rev-vdW-DF2 gives the reaction Rh(hfac)* → Rh(CF3C(O)CC(CF3)O)* + H* on Rh(211) (hfac: hexafluoroacetylacetonate) a stretched C-H bond length in the TS geometry (bond breaking) of 1.67 Å, a magnitude of the imaginary vibrational wavenumber at the saddle point, slab kept rigid of 831 cm⁻¹, a net QTAIM charge on the adsorbate in the transition state of -0.83 e and a zero-point vibrational energy correction to the forward reaction barrier of -0.20 eV.
rev-vdW-DF2 gives the CH₃C(O)CHCHCHCH + O → CH₃C(O)CHCHCHC + OH reaction with all species adsorbed on Ru(0001) (remark: close to its periodic image, so may depend on the cell's size) a stretched C-H bond length in the TS geometry (bond breaking) of 1.48 Å, a transition-state H–O distance for the bond being formed of 1.26 Å, a magnitude of the imaginary vibrational wavenumber at the saddle point, slab kept rigid of 1594 cm⁻¹, a net QTAIM charge on the adsorbate in the transition state of -1.59 e and a zero-point vibrational energy correction to the forward reaction barrier of -0.12 eV.
rev-vdW-DF2 predicts that the reaction cyclo[C(CH2)CHCHCHCH]* → cyclo[C(CH)CHCHCHCH]* + H* on Ir(211) has a stretched C-H bond length in the TS geometry (bond breaking) of 1.53 Å, a magnitude of the imaginary vibrational wavenumber at the saddle point, slab kept rigid of 891 cm⁻¹, a net QTAIM charge on the adsorbate in the transition state of -0.29 e and a zero-point vibrational energy correction to the forward reaction barrier of -0.17 eV.
rev-vdW-DF2 gives the dissociation of adsorbed CH₃O into adsorbed HCHO and H on W(110) a stretched C-H bond length in the TS geometry (bond breaking) of 1.50 Å, a magnitude of the imaginary vibrational wavenumber at the saddle point, slab kept rigid of 982 cm⁻¹, a net QTAIM charge on the adsorbate in the transition state of -0.88 e and a zero-point vibrational energy correction to the forward reaction barrier of -0.17 eV.
rev-vdW-DF2 gives the reaction CH3CCH* → CH3CC* + H* on Al/Co-terminated CoAl(110) a stretched C-H bond length in the TS geometry (bond breaking) of 1.55 Å, a magnitude of the imaginary vibrational wavenumber at the saddle point, slab kept rigid of 802 cm⁻¹, a net QTAIM charge on the adsorbate in the transition state of -0.87 e and a zero-point vibrational energy correction to the forward reaction barrier of -0.16 eV.
rev-vdW-DF2 gives the decomposition of C₂H₄* to CH₂CH* and H* on the Sc/Si-terminated (010) surface of ScSi indexed with c < a < b a stretched C-H bond length in the TS geometry (bond breaking) of 1.87 Å, a magnitude of the imaginary vibrational wavenumber at the saddle point, slab kept rigid of 718 cm⁻¹, a net QTAIM charge on the adsorbate in the transition state of -1.19 e and a zero-point vibrational energy correction to the forward reaction barrier of -0.15 eV.
rev-vdW-DF2 gives the elementary step CH_ads → C_ads + H_ads at the Si-terminated Mo₃Si(110) surface a stretched C-H bond length in the TS geometry (bond breaking) of 1.61 Å, a magnitude of the imaginary vibrational wavenumber at the saddle point, slab kept rigid of 1063 cm⁻¹, a net QTAIM charge on the adsorbate in the transition state of -1.51 e and a zero-point vibrational energy correction to the forward reaction barrier of -0.13 eV.
rev-vdW-DF2 predicts that the reaction CH3C(C)CH* → CH2C(C)CH* + H* on N-terminated ε-TaN(10-11) has a stretched C-H bond length in the TS geometry (bond breaking) of 1.64 Å, a magnitude of the imaginary vibrational wavenumber at the saddle point, slab kept rigid of 929 cm⁻¹, a net QTAIM charge on the adsorbate in the transition state of -1.14 e and a zero-point vibrational energy correction to the forward reaction barrier of -0.12 eV.
rev-vdW-DF2 gives the dissociation of adsorbed CH₄ into adsorbed CH₃ and H on Cu(111) a stretched C-H bond length in the TS geometry (bond breaking) of 1.74 Å, a magnitude of the imaginary vibrational wavenumber at the saddle point, slab kept rigid of 883 cm⁻¹, a net QTAIM charge on the adsorbate in the transition state of -0.20 e and a zero-point vibrational energy correction to the forward reaction barrier of -0.15 eV.
rev-vdW-DF2 predicts that the elementary step C₂H₂* + * → CHC* + H* on tetragonal MoSi₂(112) with Si termination has a stretched C-H bond length in the TS geometry (bond breaking) of 1.77 Å, a magnitude of the imaginary vibrational wavenumber at the saddle point, slab kept rigid of 875 cm⁻¹, a net QTAIM charge on the adsorbate in the transition state of -2.25 e and a zero-point vibrational energy correction to the forward reaction barrier of -0.15 eV.
rev-vdW-DF2 predicts that the reaction cyclo[C(CHCH2)CHCHCHCH]* → cyclo[C(CCH2)CHCHCHCH]* + H* on Ru/Si-terminated CsCl-type RuSi(110) (remark: the barrier may be too low, as DFT didn't follow the whole path) has a stretched C-H bond length in the TS geometry (bond breaking) of 1.74 Å, a magnitude of the imaginary vibrational wavenumber at the saddle point, slab kept rigid of 650 cm⁻¹, a net QTAIM charge on the adsorbate in the transition state of -0.81 e and a zero-point vibrational energy correction to the forward reaction barrier of -0.19 eV.
rev-vdW-DF2 predicts that the reaction tmeda* → CH3N(CH3)CH2CHN(CH3)CH3* + H* on Al/Ni-terminated NiAl(110) (tmeda: tetramethylethylenediamine) has a stretched C-H bond length in the TS geometry (bond breaking) of 1.50 Å, a magnitude of the imaginary vibrational wavenumber at the saddle point, slab kept rigid of 971 cm⁻¹, a net QTAIM charge on the adsorbate in the transition state of -0.47 e and a zero-point vibrational energy correction to the forward reaction barrier of -0.17 eV.
rev-vdW-DF2 gives *CHNH₂ → *CNH₂ + *H on C54-TiSi₂(111) (Si-terminated) a stretched C-H bond length in the TS geometry (bond breaking) of 1.61 Å, a magnitude of the imaginary vibrational wavenumber at the saddle point, slab kept rigid of 835 cm⁻¹, a net QTAIM charge on the adsorbate in the transition state of -1.04 e and a zero-point vibrational energy correction to the forward reaction barrier of -0.18 eV.
rev-vdW-DF2 predicts that the CCHCHCHCHCC + O → CCHCHCCHCC + OH reaction with all species adsorbed on Mo(110) has a stretched C-H bond length in the TS geometry (bond breaking) of 1.59 Å, a transition-state H–O distance for the bond being formed of 1.22 Å, a magnitude of the imaginary vibrational wavenumber at the saddle point, slab kept rigid of 1426 cm⁻¹, a net QTAIM charge on the adsorbate in the transition state of -3.48 e and a zero-point vibrational energy correction to the forward reaction barrier of -0.17 eV.
rev-vdW-DF2 gives the dissociation of adsorbed C₂H₅ into adsorbed C₂H₄ and H on Pt(111) a stretched C-H bond length in the TS geometry (bond breaking) of 1.53 Å, a magnitude of the imaginary vibrational wavenumber at the saddle point, slab kept rigid of 804 cm⁻¹, a net QTAIM charge on the adsorbate in the transition state of 0.19 e and a zero-point vibrational energy correction to the forward reaction barrier of -0.13 eV.
rev-vdW-DF2 gives dissociation of adsorbed CHNH into adsorbed CNH and an adsorbed H atom on Si-terminated PtSi(011) (axes b < a < c) a stretched C-H bond length in the TS geometry (bond breaking) of 1.75 Å, a magnitude of the imaginary vibrational wavenumber at the saddle point, slab kept rigid of 895 cm⁻¹, a net QTAIM charge on the adsorbate in the transition state of -0.84 e and a zero-point vibrational energy correction to the forward reaction barrier of -0.21 eV.